Computed values

In4Te2SeS [No. 160] | rVV10 | C44 10.65 GPa | polycrystalline Poisson's ratio ν (Hill average) 0.292
Ta3VC2P2 [P-3m1] | PET-MAD-S 1.6 (machine-learned potential) | C44 178.5 GPa | polycrystalline Poisson's ratio ν (Hill average) 0.245 | vL (polycrystal) 5.929 km s⁻¹ | shear sound speed (polycrystalline) 3.446 km s⁻¹ | Debye characteristic temperature from elastic data 484.8 K
Mg3Ag2CuY3 [No. 189] | PET-MAD-S 1.6 (machine-learned potential) | C44 37.15 GPa | polycrystalline Poisson's ratio ν (Hill average) 0.357 | vL (polycrystal) 3.959 km s⁻¹ | shear sound speed (polycrystalline) 1.867 km s⁻¹ | Debye characteristic temperature from elastic data 220.2 K
BeCu2I4 [I-42m] | MACE-MPA-0+D3(BJ) (machine-learned potential) | C44 19.00 GPa | polycrystalline Poisson's ratio ν (Hill average) 0.290 | vL (polycrystal) 2.865 km s⁻¹ | shear sound speed (polycrystalline) 1.557 km s⁻¹ | Debye characteristic temperature from elastic data 169.8 K
MoNb2TiO6 [No. 146] | MACE-MPA-0 (machine-learned potential) (remark: doubtful: it relaxed to a cell whose proportions differ from the given one's by over 8%) | C44 38.32 GPa | polycrystalline Poisson's ratio ν (Hill average) 0.430 | vL (polycrystal) 6.327 km s⁻¹ | shear sound speed (polycrystalline) 2.217 km s⁻¹ | Debye characteristic temperature from elastic data 326.0 K
Cu2Ag2Ni3 [No. 107] | EAM (force field) | C44 54.13 GPa | polycrystalline Poisson's ratio ν (Hill average) 0.367 | vL (polycrystal) 4.108 km s⁻¹ | shear sound speed (polycrystalline) 1.880 km s⁻¹ | Debye characteristic temperature from elastic data 265.7 K
MoTi4 [No. 166] | PET-OMat-S (machine-learned potential) | C44 26.21 GPa | polycrystalline Poisson's ratio ν (Hill average) 0.387 | vL (polycrystal) 5.260 km s⁻¹ | shear sound speed (polycrystalline) 2.255 km s⁻¹ | Debye characteristic temperature from elastic data 296.6 K [experiment: Ti0.8Mo0.2 (alloy, bcc (β), Im-3m): Debye temperature 305 K (calorimetric, low-temperature specific heat)]
TaTcIrAl [P42/mmc] | PET-OMAD-S (machine-learned potential) | C44 127.0 GPa | polycrystalline Poisson's ratio ν (Hill average) 0.282 | vL (polycrystal) 5.432 km s⁻¹ | shear sound speed (polycrystalline) 2.992 km s⁻¹ | Debye characteristic temperature from elastic data 405.5 K
Ga8CuFeRh6 [No. 139] | MACE-MPA-0 (machine-learned potential) | C44 65.10 GPa | polycrystalline Poisson's ratio ν (Hill average) 0.352 | vL (polycrystal) 4.857 km s⁻¹ | shear sound speed (polycrystalline) 2.321 km s⁻¹ | Debye characteristic temperature from elastic data 324.4 K
Fe6InSi [R-3m] | SevenNet-l3i5 (machine-learned potential) | C44 24.74 GPa | polycrystalline Poisson's ratio ν (Hill average) 0.407 | vL (polycrystal) 5.051 km s⁻¹ | shear sound speed (polycrystalline) 2.000 km s⁻¹ | Debye characteristic temperature from elastic data 290.6 K
SrBaSeTe [No. 160] | PET-MAD-S 1.6 (machine-learned potential) | C44 29.40 GPa | polycrystalline Poisson's ratio ν (Hill average) 0.248 | vL (polycrystal) 3.716 km s⁻¹ | shear sound speed (polycrystalline) 2.151 km s⁻¹ | Debye characteristic temperature from elastic data 213.7 K
GaNaPH [No. 186] | SevenNet-l3i5 (machine-learned potential) | C44 16.52 GPa | polycrystalline Poisson's ratio ν (Hill average) 0.271 | vL (polycrystal) 5.011 km s⁻¹ | shear sound speed (polycrystalline) 2.808 km s⁻¹ | Debye characteristic temperature from elastic data 358.5 K
ZnCoTa2 [No. 123] | PET-OMat-S (machine-learned potential) | C44 99.05 GPa | polycrystalline Poisson's ratio ν (Hill average) 0.350 | vL (polycrystal) 4.216 km s⁻¹ | shear sound speed (polycrystalline) 2.025 km s⁻¹ | Debye characteristic temperature from elastic data 273.8 K
ThCu2P2 [P-3m1] | MACE-MPA-0 (machine-learned potential) | C44 28.59 GPa | polycrystalline Poisson's ratio ν (Hill average) 0.311
CrTi4S4 [No. 87] | MACE-MPA-0 (machine-learned potential) | C44 60.55 GPa | polycrystalline Poisson's ratio ν (Hill average) 0.308 | vL (polycrystal) 6.352 km s⁻¹ | shear sound speed (polycrystalline) 3.346 km s⁻¹ | Debye characteristic temperature from elastic data 441.7 K
PdIr5 [No. 123] | PET-OMat-S (machine-learned potential) | C44 179.3 GPa | polycrystalline Poisson's ratio ν (Hill average) 0.266 | vL (polycrystal) 5.023 km s⁻¹ | shear sound speed (polycrystalline) 2.834 km s⁻¹ | Debye characteristic temperature from elastic data 383.8 K
AlGa4In2Sb7 [No. 160] | PET-MAD-S 1.6 (machine-learned potential) | C44 21.68 GPa | polycrystalline Poisson's ratio ν (Hill average) 0.271 | hardness (Vickers, empirical estimate) 3.752 GPa | vL (polycrystal) 3.841 km s⁻¹ | shear sound speed (polycrystalline) 2.154 km s⁻¹ | Debye characteristic temperature from elastic data 227.8 K
Ga2Al2Sb3As [No. 156] | PET-OMat-S (machine-learned potential) | C44 24.76 GPa | polycrystalline Poisson's ratio ν (Hill average) 0.251 | hardness (Vickers, empirical estimate) 4.444 GPa | vL (polycrystal) 4.370 km s⁻¹ | shear sound speed (polycrystalline) 2.521 km s⁻¹ | Debye characteristic temperature from elastic data 273.1 K
AlIn4NSb4 [No. 160] | PET-OMAD-S (machine-learned potential) | C44 17.05 GPa | polycrystalline Poisson's ratio ν (Hill average) 0.387 | vL (polycrystal) 3.345 km s⁻¹ | shear sound speed (polycrystalline) 1.434 km s⁻¹ | Debye characteristic temperature from elastic data 156.8 K
Ti2TaSi3C6 [No. 156] | PET-OMat-S (machine-learned potential) | C44 43.85 GPa | polycrystalline Poisson's ratio ν (Hill average) 0.313 | vL (polycrystal) 7.519 km s⁻¹ | shear sound speed (polycrystalline) 3.920 km s⁻¹ | Debye characteristic temperature from elastic data 568.6 K
CoNb8 [No. 139] | MACE-MPA-0 (machine-learned potential) | C44 24.80 GPa | polycrystalline Poisson's ratio ν (Hill average) 0.405 | vL (polycrystal) 5.289 km s⁻¹ | shear sound speed (polycrystalline) 2.111 km s⁻¹ | Debye characteristic temperature from elastic data 275.4 K
VTa2SiC4 [No. 156] | PET-OMat-S (machine-learned potential) | C44 39.25 GPa | polycrystalline Poisson's ratio ν (Hill average) 0.365 | vL (polycrystal) 5.777 km s⁻¹ | shear sound speed (polycrystalline) 2.665 km s⁻¹ | Debye characteristic temperature from elastic data 383.7 K
TiTaGaC [P-3m1] | PET-MAD-S 1.6 (machine-learned potential) | C44 123.5 GPa | polycrystalline Poisson's ratio ν (Hill average) 0.225 | vL (polycrystal) 5.680 km s⁻¹ | shear sound speed (polycrystalline) 3.383 km s⁻¹ | Debye characteristic temperature from elastic data 464.0 K
MnWCaP2 [No. 119] | PET-OMat-S (machine-learned potential) (remark: doubtful: it relaxed to a cell whose proportions differ from the given one's by over 8%) | C44 29.16 GPa | polycrystalline Poisson's ratio ν (Hill average) 0.337
Sc4InSnC2 [P-6m2], on the lattice of Ti4InSnC2 | PET-OMAD-S (machine-learned potential) | C44 103.0 GPa | polycrystalline Poisson's ratio ν (Hill average) 0.304 | vL (polycrystal) 6.962 km s⁻¹ | shear sound speed (polycrystalline) 3.694 km s⁻¹ | Debye characteristic temperature from elastic data 502.9 K
Al3Zn5La2 [No. 115] | PBEsol | C44 55.46 GPa | polycrystalline Poisson's ratio ν (Hill average) 0.275 | vL (polycrystal) 4.765 km s⁻¹ | shear sound speed (polycrystalline) 2.655 km s⁻¹ | Debye characteristic temperature from elastic data 327.6 K
CrCuRbTe2 [No. 119] | MACE-MPA-0 (machine-learned potential) | C44 11.60 GPa | polycrystalline Poisson's ratio ν (Hill average) 0.253 | vL (polycrystal) 2.780 km s⁻¹ | shear sound speed (polycrystalline) 1.599 km s⁻¹ | Debye characteristic temperature from elastic data 171.3 K
B2 FeRh | r²SCAN | C44 105.2 GPa | maximum site-projected spin moment 3.379 μ_B | shear sound speed (polycrystalline) 2.949 km s⁻¹ | Debye characteristic temperature from elastic data 414.1 K [experiment: ordered moment 3.1 μB (ordered, for Fe, ferromagnetic phase, approximate)]
Al8Ti [No. 139] | EAM (force field) | C44 26.19 GPa | polycrystalline Poisson's ratio ν (Hill average) 0.342 | vL (polycrystal) 5.697 km s⁻¹ | shear sound speed (polycrystalline) 2.792 km s⁻¹ | Debye characteristic temperature from elastic data 364.2 K
Pd4W [No. 166] | EAM (force field) | C44 32.91 GPa | polycrystalline Poisson's ratio ν (Hill average) 0.392 | vL (polycrystal) 4.088 km s⁻¹ | shear sound speed (polycrystalline) 1.725 km s⁻¹ | Debye characteristic temperature from elastic data 232.9 K
NiPt4CrP [No. 123] | PET-OMat-S (machine-learned potential) | C44 57.05 GPa | polycrystalline Poisson's ratio ν (Hill average) 0.337 | vL (polycrystal) 4.322 km s⁻¹ | shear sound speed (polycrystalline) 2.143 km s⁻¹ | Debye characteristic temperature from elastic data 293.1 K
Ti5MoCu2 [I4/mmm] | MACE-MPA-0 (machine-learned potential) | C44 45.32 GPa | polycrystalline Poisson's ratio ν (Hill average) 0.346 | vL (polycrystal) 5.068 km s⁻¹ | shear sound speed (polycrystalline) 2.456 km s⁻¹ | Debye characteristic temperature from elastic data 329.0 K